Computed values

compound; functional; remark; result
hexagonal Re(10-10) on top of rhombohedral GaBO3(10-14); r²SCAN+rVV10; this method failed a lab check: work of separation; ideal work of separation (W_sep) 1.29 J/m2
Im-3m Na(110) on P21/c MoO2(010); r²SCAN+rVV10; -; "ideal work of separation (W_sep) 1.48 J/m2; minimum interfacial distance 2.18 Å; work function difference (Na minus MoO2) -3.07 eV"
face-centered cubic Rh(111) on top of high-temperature BaSiO3(001); r²SCAN+rVV10; this method failed a lab check: work of separation; ideal work of separation (W_sep) 1.01 J/m2
cubic LaRh2(111) on top of monoclinic Ga4GeO8(20-1); r²SCAN+rVV10; this method failed a lab check: work of separation; ideal work of separation (W_sep) 1.47 J/m2
Pnma YCuS2(100) on P42/mnm TiO2(110); r²SCAN+rVV10; -; "ideal work of separation (W_sep) 1.24 J/m2; minimum interfacial distance 2.25 Å; interface dipole 0.318 eV"
inverse perovskite Ti3AlN(100) on top of hexagonal WC(10-10); r²SCAN+rVV10; -; "ideal work of separation (W_sep) 4.96 J/m2; minimum interfacial distance 2.17 Å; work function difference (Ti3AlN minus WC) -1.76 eV"
P63/mmc Re(10-10) on I4/mmm Sr3Ti2O7(001); r²SCAN+rVV10; this method failed a lab check: work of separation; ideal work of separation (W_sep) 1.42 J/m2
Pa-3 MgSe2(100) on P21/c TaON(11-1); r²SCAN+rVV10; -; "ideal work of separation (W_sep) 0.621 J/m2; minimum interfacial distance 2.12 Å; interface dipole 0.155 eV"
cubic Cu3TaS4(110) on top of tetragonal CuGaSe2(110); r²SCAN+rVV10; -; "ideal work of separation (W_sep) 0.696 J/m2; minimum interfacial distance 2.30 Å; interface dipole -0.293 eV"
ferroelectric orthorhombic HfO2(210) on top of rhombohedral MgTiO3(01-12), lattice match 2; r²SCAN+rVV10; -; "ideal work of separation (W_sep) 2.06 J/m2; minimum interfacial distance 1.89 Å; interface dipole 0.431 eV"
P63/mmc Ti(0001) on Pm-3m ZrRu(111), fit 4; r²SCAN+rVV10; -; "ideal work of separation (W_sep) 4.86 J/m2; minimum interfacial distance 2.29 Å; work function difference (Ti minus ZrRu) 0.338 eV"
hexagonal Ti2AlC(0001) on top of tetragonal CuGaTe2(103); r²SCAN+rVV10; this method failed a lab check: work of separation; ideal work of separation (W_sep) 2.99 J/m2